Simulation summary

With PBEsol on HSE06 geometries, we obtain for the (F(O) + S(O)) complex in monoclinic HfO2 in P2_1/c (charge 0, spin 1/2, on the O site with 3 Hf at a mean 2.08 Å and the O site with 3 Hf at a mean 2.08 Å, about C1 symmetry, nucleus: S with 4 Hf at 2.40 to 3.03 Å, 1 F at 2.63 Å and 2 O at 2.73 to 2.75 Å, part of the defect, 2.4 Å from the atom with the most spin) (remark: this charge is never the stable one) an e²Qq/h of ³³S of -7.28 MHz and a local spin population from Voronoi analysis of 0.018 electrons. Calculations on the loss of one Cl atom from adsorbed MoOCl3 to the Mo(110) surface, leaving MoOCl2* and Cl*, at an oxygen precoverage of 10.7 atoms per nm² (1.12 nm² cell) with optB88-vdW//rev-vdW-DF2 (remark: the same calculation in rev-vdW-DF2 missed its lab check on clean surfaces' barriers; the layer has a lower arrangement that the search missed; the layer rearranges into a higher form than its reference, and a lower one may exist) yield a transition-state level on the energy profile, with the gas-phase reactant as zero of -2.69 eV and a coverage-induced shift of the transition-state energy from its clean-surface value, both relative to the gas phase of 2.42 eV. With PBEsol on r2SCAN+rVV10 geometries, we obtain for the Ti(0001)/w-Al0.86B0.14N(0001)/Ti(0001) junction in short circuit (8 cation planes thick, ordered alloy with zigzag chains of the rarer cation, hcp Ti strained to fit the film, single domain) (remark: the same calculation in r2SCAN+rVV10 missed its lab check; an electrode reconstructed; an interface reacted; includes any change in the interface's bonding) a ferroelectric modulation of the electron barrier height (polarisation away from minus towards the electrode) of -0.02 eV. With r2SCAN+rVV10, we obtain for the etch step (*O)3SiF + H2O(g) → (*O)2SiF(OH) + *OH (H2O breaking the Si-O back bond; biaxially strained by -2%) on α-cristobalite SiO2 cut along the (101) plane and hydroxylated to 4.9 Q³ Si–OH groups per nm² (1.57 nm² cell) (remark: charges from the smooth valence density) a Bader charge on the reacting Si in the TS of 3.26 e and a Bader charge on the reacting H in the TS of 0.66 e. With RPBE on r2SCAN geometries, we obtain for Ta on W's site at the coherent twin boundary on (112) in W in Im-3m (remark: not checked against measurements) a segregation energy at the site closest to the fault plane (negative = bound) of 0.005 eV. Calculations on the etch step *TaOF2 + *F → TaOF3(g) (the Ta is an adatom, and takes F from the terrace) on Ta(110) with 7.3×10¹⁴ F/cm² on its terrace (1.23 nm² cell) with r2SCAN+rVV10 (remark: the saddle may be that of another motion) yield a Ta-F separation at the saddle point (bond formed in the reaction) of 3.20 angstrom, a tantalum-fluorine distance in the transition-state geometry, for the bond that breaks of 3.12 angstrom and a minimum possible magnitude of the TS imaginary frequency of 53 1/cm. Calculations on Ge on Y's site next to a vacancy of O in cubic Y2O3 in Ia-3 (charge -2, spin 1/2, on the Y site with 6 O at a mean 2.28 Å, about C1 symmetry, nucleus: Y with 5 O at 2.23 to 2.29 Å, 3.24 Å from the atom with the most spin) with r2SCAN on HSE06 geometries yield a local spin population from Voronoi analysis of 0.033 electrons. With r2SCAN molecular dynamics, we obtain for the recoil ejection of MoCl from the surface of monolayer MoS2 with an areal density of 8.6 nm⁻² of Cl substituted on the S sublattice (kick along the outward normal to the group MoCl as a whole with ligands that it shared with its neighbours, which has 3 Mo-S, 2 Mo-Cl and 2 Cl-Mo bonds to the surface and whose Mo lies 1.97 Å below the highest atom, 1.40 nm² cell at 0 K, one trajectory after a recoil of 12.84 eV, the departing fragment being the kicked atoms with any ligands that hung on them, less any that have broken away) a μ of the departing fragment within its integration spheres at 147.56 fs of 2.94 μ_B, a μ of the departing fragment within its integration spheres at 177.28 fs of 3.42 μ_B, a μ of the departing fragment within its integration spheres at 219.75 fs of 3.55 μ_B, a μ of the departing fragment within its integration spheres at 270.71 fs of 3.33 μ_B, a μ of the departing fragment within its integration spheres at 314.7 fs of 3.61 μ_B and a μ of the departing fragment within its integration spheres at 369.91 fs of 3.26 μ_B. With DD-PBE0 on HSE06 geometries, we obtain for the (N(O) + v(Mg)) complex in MgO (charge +1, spin 1, about Cs symmetry, nucleus: Mg with 5 O at 1.94 to 2.16 Å and 1 N at 2.17 Å, 2.17 Å from the atom with the most spin) (remark: the isotropic part lacks core polarization) a ²⁵Mg Fermi contact term a_iso of 1.25 MHz and a ²⁵Mg axial hyperfine parameter b (A∥ = a + 2b) of -0.52 MHz. With HSE06, we obtain for In on P's site in zinc-blende InP in F-43m (net spin 0 μB at charge +4 and 1 μB at charge +3) (remark: one charge is never the lowest (negative U); the carrier changes its orbital on the way; from an extrapolated curve; such barriers missed their lab check, and real ones can be far lower) a height of the crossing point above the initial-state minimum in the configuration coordinate diagram, electron capture at q = +4 of 0.12 eV. Calculations on an extra O atom in amorphous Ni50Zr50 (mean over cells, most stable site half filled in equilibrium with ideal triplet O2 gas) with r2SCAN (remark: not checked against measurements; a site's energy may be too low, if the glass itself settled; a most stable site has a host atom moved to another place, and a lower one may have been missed; a learned potential made the glass) yield a log10 gas pressure (bar, 25 °C) of -172.8, a log10 gas pressure (bar, 100 °C) of -136.2 and a log10 gas pressure (bar, 400 °C) of -71.5. Calculations on the fragmentation Ta(CH3O)5(NH3)(a) → Ta(CH3O)4(NH3)(a) + CH3O(a) on (10-11)-oriented ε-TaN with nitrogen termination with optB88-vdW//rev-vdW-DF2 (remark: the same calculation in rev-vdW-DF2 missed its lab check; the barrier may be too low, as DFT didn't follow the whole path) yield a reaction barrier measured from the adsorbed reactant of 0.02 eV. Calculations on a Ga atom (bonded to 6 O; to 5 O without the defect; 2.99 Å from the defect) at an O vacancy (charge 0; the missing O was bonded to 1 In and 2 Ga; nearest metals Ga at 1.6 Å, In at 1.7 Å, Ga at 1.9 Å, Ga at 3.0 Å and Ga at 3.4 Å) in amorphous In-Ga mixed oxide with a molar In-to-Ga ratio of 1:2 with LAK on r2SCAN geometries (remark: such values missed their lab check; a learned potential made the glass) yield a ⁷¹Ga quadrupolar coupling constant C_Q of 19.9 MHz. With PBEsol, we obtain for a Ti monomer on Pd(111) (remark: the same calculation in r2SCAN+rVV10 missed its lab check on metal adatoms) an E_ads (vs. isolated atom, negative = bound) of -6.948 eV. Calculations on the (Mg(Ga) + Si(Ga)) complex in beta-Ga2O3 in C2/m (charge 0, at a 6-fold site of Ga and a 4-fold site of Ga, C1 symmetry, local vibrational mode: the 2nd highest of 4, mainly a stretch of O-Si) with r2SCAN (remark: its lab check passed, but had no case like this) yield a harmonic frequency ω of 884 1/cm, a harmonic wavenumber for ²⁸Si → ³⁰Si isotopic substitution at the Si atom of the defect of 874 1/cm and a harmonic vibrational frequency with ¹⁸O substituted for ¹⁶O at an O site 1.65 Å from the defect Si atom of 868 1/cm. With RPBE ΔSCF on r2SCAN+rVV10 geometries, we obtain for a Cl atom (bonded to Ti of the surface; one of 2 alike) of the adsorbed product of the step TiCl3* → TiCl2* + Cl* (earlier: TiCl4 dissociates at its bond to Cl) on bare TiN(100) (coverage 0.86 per nm²) (remark: not checked against measurements; the product may have lower forms) a ΔBE(Cl 2p3/2) vs. Cl bonded to Ti in TiCl4(g) (adsorbate-free surface work function Φ added) of -5.35 eV. Calculations on SiI3CH3* dissociation to SiI2CH3* and I* on C54-phase TiSi2(131) with mixed Si/Ti termination (indexed with a < b < c) with r2SCAN+rVV10//rev-vdW-DF2 (remark: the same calculation in rev-vdW-DF2 missed its lab check; it probably has a faster way to split; further bonds break past the saddle) yield a transition-state level on the energy profile, with the gas-phase reactant as zero of -2.61 eV. With r2SCAN molecular dynamics, we obtain for the recoil ejection of Br from the surface of surface obtained by adding 0.8 HBr units per nm² to clean Ge(100) with p(2×2) dimer buckling (kick along the outward normal to the Br atom, which has 1 Br-Ge bond to the surface and is outermost, 1.28 nm² cell at 0 K) (remark: this method missed its lab check on differences between elements' cohesive energies; from the kinematics of one elastic head-on hit from behind, so not a sputtering threshold) a minimum He ion energy needed to transfer the threshold recoil energy of 20.7 eV, a minimum Ne ion energy needed to transfer the threshold recoil energy of 5.84 eV, a minimum Ar ion energy needed to transfer the threshold recoil energy of 4.23 eV, a minimum Kr ion energy needed to transfer the threshold recoil energy of 3.76 eV, a minimum Xe ion energy needed to transfer the threshold recoil energy of 4.00 eV and a threshold electron energy for knock-on ejection of 122 keV. Calculations on single Sr atom on free-standing monolayer 1H-TaS2 with a single Ta vacancy (where it lands from below) with rev-vdW-DF2 (remark: the same calculation in r2SCAN+rVV10 missed its lab check) yield an absolute out-of-plane displacement from the sheet mid-plane of 3.23 angstrom. Calculations on the etch step (*Si)SiH3 → *SiH + SiH2(g) (SiH2 leaving; once the site has reacted with 2 H2) on dimerized Si0.5Ge0.5(100)-(2×1) with all dimer atoms singly capped by hydrogen (at the Si that starts bonded to H at 1.48, H at 1.48, H at 1.49 and Si at 2.35 Å, whose 1.48 Å bond breaks, whose 2.35 Å bond breaks, 1.22 nm² cell) with HSE06-D3(BJ)//r2SCAN+rVV10 (remark: r2SCAN+rVV10 missed its lab check on desorption; may include the relief of strain in an etched pit; one random arrangement of the alloy) yield a ΔEr (final state: separated products) of 2.85 eV. Calculations on an O atom (bonded to 2 Ti at 2.02 Å and 2 Zr at 2.08 to 2.80 Å; 2.3 Å from the defect's centre; 1.4 Å outside the electrode's outer plane that the polarization points away from) at interstitial F (2.1 Å into the orthorhombic Hf0.5Zr0.5O2 from the electrode's outer plane that the polarization points away from) in a stack of orthorhombic Hf0.5Zr0.5O2 between TiN(111) electrodes with 5.6 more O per nm² with PBEsol ΔSCF on r2SCAN geometries (remark: atoms' shifts narrowly missed their lab check; one small model of the interface; the oxide has a head-to-head domain wall; the shift's zero is unsure by a few tenths of an eV) yield an O 1s core-level shift vs. the average line 3–5.5 Å from the metal in pristine orthorhombic Hf0.5Zr0.5O2 of -1.24 eV, an initial-state part of the O 1s shift (relative to the mean line 3 to 5.5 Å from the metal in the orthorhombic Hf0.5Zr0.5O2 without the defect) of -0.67 eV and a final-state (screening) part of the O 1s shift (relative to the mean line 3 to 5.5 Å from the metal in the orthorhombic Hf0.5Zr0.5O2 without the defect) of -0.57 eV. Calculations on one Al atom adsorbed on a monolayer of h-BN with HSE06+D3(BJ)//r2SCAN+rVV10 (remark: the same calculation in r2SCAN+rVV10 missed its lab check on metal adatoms) yield an E_ads (vs. isolated atom, negative = bound) of -0.429 eV. With r2SCAN, we obtain for Mo(Al) in α-Al2O3 (net spin 3 μB at charge 0 and 2 μB at charge -1) an offset ΔQ of the potential energy curve minima for charge states 0 and -1 of 1.38 amu^½ Å and a largest single-atom relaxation between charge states 0 and -1 of 0.10 angstrom. With LAK on r2SCAN geometries, we obtain for an O atom (bonded to 3 In and 1 Zn; 2.75 Å from the defect) at an O vacancy (charge +2; the missing O was bonded to 2 In and 1 Zn; nearest metals Zn at 2.3 Å, In at 2.3 Å, In at 2.5 Å, Zn at 3.0 Å and Zn at 3.1 Å) in amorphous In-Zn mixed oxide with a molar In-to-Zn ratio of 5:1 (remark: such values missed their lab check; a learned potential made the glass) a ¹⁷O quadrupolar coupling constant C_Q of 2.38 MHz.